Task: estimate the DD-r²SCAN result for a Tc substitutional on Zr (TcZr) in m-ZrO$_{2}$ (net spin moment: 2 μB for charge -1, 1 μB for charge -2) (remark: the spin is unsure; the host also self-traps holes; such values missed their lab check).
Answer: 0 K emission peak width (FWHM) for capture of a VBM hole by the -2 charge state 0.54 eV

Q: What does DD-r²SCAN give for a Ti substitutional on Hf (TiHf) in hafnium zirconium oxide (HfZrO$_{4}$) (Pc) (net spin moment: 2 μB for charge +2, 1 μB for charge +1) (remark: the same atoms are lower as another defect; such values missed their lab check)?
A: The photon energy of vertical emission on electron capture at charge +2, if radiative is 4.14 eV.

Task: estimate the HSE06 on r²SCAN geometries result for an In atom (with a share of the trapped electrons; neighbours O at 2.09, 2.23, 2.31 and 2.42 Å; nearest metal Zn at 2.79 Å; 1.69 Å from the defect) at an O vacancy with one H 2.7 Å away (charge -1; as H on metal; the missing O was bonded to 2 In and 1 Zn; the metals nearest to the vacant site are Zn at 1.7 Å, In at 1.7 Å, In at 2.3 Å, Zn at 3.2 Å and In at 3.3 Å) in low-density non-crystalline InGaZnO$_{4}$ (mass density 5.53 g/cm³) (remark: such values missed their lab check, which had only other elements; a learned potential made the glass; metals trap two of the electrons, and in HSE06 such forms are almost never as stable as charge +1).
Answer: ¹¹⁵In NMR quadrupolar coupling parameter C_Q -249 MHz and asymmetry parameter η of the electric field gradient tensor 0.58

Task: estimate the r²SCAN+rVV10 result for the reaction O-H* + MnCp2 → O-Mn(C5H5)* + CpH (first ligand exchange) on α-cristobalite SiO$_{2}$(101) surface with a single-silanol density of 4.9 nm⁻² (surface cell area 1.63 nm²).
Answer: transition-state Bader charge of the reacting O atom -1.51 e, transition-state Bader charge of the reacting H atom 0.45 e and transition-state Bader charge of the reacting Mn atom 1.35 e

Q: What does harmonic transition-state theory on r²SCAN+rVV10//rev-vdW-DF2 give for the reaction Ru(EtCp)(dmpd)* + O* → Ru(EtCp)* + CH3C(CH2)CHC(CH2)(CH3)O* on Ru(10-15) (dmpd: 2,4-dimethylpentadienyl) (remark: the same calculation in rev-vdW-DF2 missed its lab check on barriers; an adsorbate's ring lies on the surface, and has nearly left its metal; the saddle is only one stage's, and another may be higher; a lower path, on which other bonds change too, may exist; the barrier may be far too high, as the path may not begin at the reactant's lowest pose; DFT didn't follow the whole path)?
A: The lg(k$_{rev}$/s⁻¹) at 300 °C, site-normalised, unit coverages is -24.1.

Q: What does HSE06 give for Hf$_{0.5}$Zr$_{0.5}$O$_{2}$:(Ta,N) in the polar Pca2₁ phase, 12.5% cation-site Ta and 6.25% anion-site N (fully relaxed, one Hf$_{14}$Zr$_{14}$Ta$_{4}$O$_{60}$N$_{4}$ special quasirandom structure (SQS), single-domain, x_1 along the long axis and x_3 along P, with P referenced to fluorite) (remark: not checked against measurements)?
A: The C44 is 94 GPa, the C55 is 88 GPa and the C66 is 129 GPa.

Q: What does r2SCAN give for O_i in a-Ga$_{2}$O$_{3}$ (charge -2, as an oxide ion, with O bonded to Ga at 1.88 Å, Ga at 1.89 Å, Ga at 2.01 Å) (remark: a learned potential made the glass)?
A: The highest harmonic vibrational frequency of the defect atoms (host fixed) is 593 cm^-1 and the net Bader charge of that oxygen atom is -1.34 e.

Task: estimate the r²SCAN+rVV10 result for interstitial Li ($\mathrm{Li_{i}}$) in 2H-MoTe$_{2}$ (P6$_{3}$/mmc).
Answer: Bader charge on Li for defect charge state q = +1 0.88 e

Task: estimate the r2SCAN result for the Si-vacancy pair (SiAs–VAs) in ZB GaAs (net spin moment: 1 μB for charge +1, 0 μB for charge 0) (remark: one charge is never the lowest (negative U); one charge would lose its carrier to a band; this method missed its lab check).
Answer: E(+1/0) - E$_{VBM}$ -0.09 eV and E$_{CBM}$ - E(+1/0) 1.05 eV

Task: estimate the ωB97M-V//ωB97X-D3(BJ) result for the product complex of the gas-phase reaction Mo(N(CH3)2)4 + Si(NH2)4 → Mo(NHSi(NH2)3)(N(CH3)2)3 + HN(CH3)2 (singlet; second reactant: a molecular model of an amino group; surface modeled: silicon nitride) (remark: not checked against measurements).
Answer: H − H(separated reactants) at 298 K -28.3 kJ/mol

Task: estimate the r²SCAN molecular dynamics result for one impact of a neutral 15 eV Ar atom on clean β-Si$_{3}$N$_{4}$ (0001) surface after reconstruction (at normal incidence, aiming point 0.1 Å from the highest-lying atom (N), impact line 0.10 Å from top N and 1.47 Å from Si 0.6 Å deeper than the top, slab temperature 0 K, depths taken below the host's highest atom, negative above it) (remark: one trajectory, not a mean).
Answer: potential energy change at 1.3 fs 0.00 eV, potential energy change at 8.9 fs 0.21 eV, potential energy change at 16.8 fs 1.83 eV, potential energy change at 25.9 fs 5.98 eV, potential energy change at 50.4 fs 10.56 eV and potential energy change at 92.4 fs 8.17 eV

Q: What does HSE06 give for Na on Al's site in wurtzite AlN (P63mc) (charge 0, spin 1, about Cs symmetry, nucleus: N with 3 Al at 1.88 to 1.91 Å and 1 Na at 2.21 Å, with the most spin, mean of 2 alike)?
A: The ¹⁴N principal hyperfine coupling constant (smallest in magnitude) is -7.75 MHz, the ¹⁴N principal hyperfine coupling constant (middle by magnitude) is -7.84 MHz, the largest-magnitude principal component of the nitrogen-14 hyperfine interaction is 46.0 MHz and the core-polarization contribution to the ¹⁴N isotropic hyperfine coupling constant is -17.8 MHz.